First-principles data

α-Al2O3 in R-3c, C on Al's site next to a vacancy of O, net spin 0 μB at charge +1 and 1 μB at charge 0, in a metastable form at charge +1; DFT-HSE06 (remark: it has rearranged away from the named sites; one charge is never the lowest (negative U)); mass-weighted atomic displacement between the relaxed +1 and 0 charge states 1.61 amu^½ Å; ΔR_max between charge states +1 and 0 0.17 Å
wurtzite ZnO in P6₃mc, N–vacancy defect pair (N_O–V_Zn), total magnetic moment 2 μB for q = +1 and 1 μB for q = 0, metastable configuration at q = +1; DFT-HSE06 (remark: one charge is never the lowest (negative U)); mass-weighted atomic displacement between the relaxed +1 and 0 charge states 3.52 amu^½ Å; ΔR_max between charge states +1 and 0 0.23 Å
substitutional Sn on an Zn site near the amorphous Al₂O₃/amorphous InGaZn₄O₇ interface, 0.3 Å from interface 2 in a-Al₂O₃, coordinated by 3 O; DFT-HSE06 (remark: one site in one model; this method missed its lab check; includes rebonding); ΔQ between the relaxed geometries of charge states +2 and 0 11.9 amu^½ Å
rutile TiO2 in P42/mnm, Fe on Ti's site, net spin 3 μB at charge +1 and 4 μB at charge 0; DFT-r2SCAN (remark: one charge is never the lowest (negative U); the spin is unsure; depends on the cell's size); mass-weighted atomic displacement between the relaxed +1 and 0 charge states 2.21 amu^½ Å; ΔR_max between charge states +1 and 0 0.16 Å